First-principles data

With PBEsol+D3, we obtain for the (10-10) InAlO3 surface in P63/mmc (11.3 Å film) an ionization potential of 5.7 eV.
Calculations on the (010) wolframite-type ScTaO4 surface (11.3 Å film) with PBEsol yield an ionization potential of 7.0 eV.
With PBEsol0, we obtain for a 2D form of GeSSe in P3m1 (1 layer) (remark: doubtful) an ionization potential of 6.8 eV.
Measurements on SnS (Pnma) find an ionisation energy of 4.71 eV (single crystal, 300 K, XPS). Calculations on the (010) surface of α-SnS in Pnma (8.1 Å film) with PBEsol yield an ionization potential of 5.1 eV.
Calculations on the (010) ordered Ga0.5Al0.5P0.75As0.25 surface in Cm (9.8 Å film) with WC yield an ionization potential of 5.4 eV.
Calculations on a sheet of InGaS2 in R3m (2 layers) with PBEsol (remark: doubtful) yield an ionization potential of 6.3 eV.
With r²SCAN, we obtain for the (11-20) surface of InGaAsSb in P3m1 (6.4 Å film) an ionization potential of 5.1 eV.
In the lab, SiO2 (amorphous) shows an ionisation energy of 9.4 eV. With PBEsol+D3, we obtain for the (0001) surface of α-quartz SiO2 in P3221 (7.3 Å film) an ionization potential of 8.6 eV.